Calculated properties

α-cristobalite SiO2(101) with a single-silanol surface concentration of 4.9 × 10¹⁴ cm⁻², reaction O-Zr(MeCp)2(OMe)* + H2O → O-Zr(MeCp)2(OH)* + MeOH (co-reactant's ligand exchange; following O-H* + Zr(MeCp)2Me(OMe) → O-Zr(MeCp)2(OMe)* + CH4; the grafted Zr is bonded to one O of the surface), computational cell spanning 1.63 nm^2
functional: transition-state theory on HSE06-D3(BJ)//r²SCAN+rVV10 with a ωB97M-V cluster correction
remark: r2SCAN+rVV10 missed its lab check on barriers; a higher saddle may lie on the way
log10 of the rate constant of crossing the barrier in s⁻¹ (from the adsorbed state, 300 °C): 5.4
log10 of the rate constant of crossing the barrier in s⁻¹ (from the adsorbed state, 400 °C): 6.4